{"compound": "Cd5S2Se2Te", "space_group": "Cm", "method": "HSE06", "calculated E_g [eV]": 1.22}
{"compound": "tetragonal Ag2GeHgTe4", "space_group": "#121", "method": "PBEsol", "calculated E_g [eV]": 0.00}
{"compound": "orthorhombic BiCsRbTl", "space_group": "#44", "method": "HSE06", "calculated E_g [eV]": 0.19}
{"compound": "AgAs2", "space_group": "P21/c", "system": "(001) surface, 3.9 Å film", "method": "r²SCAN", "calculated E_g [eV]": 0.00}
{"compound": "hexagonal CoIr", "space_group": "#187", "method": "HSE06", "calculated E_g [eV]": 0.00}
{"compound": "tetragonal HfSe", "space_group": "#109", "method": "N12-SX", "calculated E_g [eV]": 0.16}
{"compound": "tetragonal Al4Ir3Rh", "space_group": "#139", "method": "HSE06", "calculated E_g [eV]": 0.00}
{"compound": "GaAl3As2Sb2", "space_group": "P3m1", "method": "HSE06", "calculated E_g [eV]": 0.41}
{"compound": "tetragonal disilicon carbide (Si2C)", "space_group": "#141", "system": "(110) surface, 8.0 Å film", "method": "HSE06", "calculated E_g [eV]": 0.00}
{"compound": "trigonal Cu5Ni(11-20) surface", "space_group": "#164", "system": "5.0 Å film", "method": "HSE06", "calculated E_g [eV]": 0.00}
{"compound": "Pt2NiAl4", "space_group": "R-3m", "system": "(10-10) surface, 4.8 Å film", "method": "HISS", "calculated E_g [eV]": 0.00}
{"compound": "rhombohedral CdSe4Sn3(10-10) surface", "space_group": "#166", "system": "4.8 Å film", "method": "HISS", "remark": "doubtful: the cells may differ in a second way, such as a distortion that only some of them made, so their differences needn't come from the stated change", "calculated E_g [eV]": 0.79}
{"compound": "ScBiO3", "space_group": "P21/c", "method": "HSE06", "calculated E_g [eV]": 3.96}
{"compound": "IrPt3", "space_group": "P4/nmm", "method": "optB88-vdW", "calculated E_g [eV]": 0.00}
{"compound": "orthorhombic Li2S3Si", "space_group": "#36", "method": "LDA", "calculated E_g [eV]": 2.86}
{"compound": "Ti7Rh", "space_group": "Immm", "system": "(100) surface, 7.7 Å film", "method": "HISS", "calculated E_g [eV]": 0.00}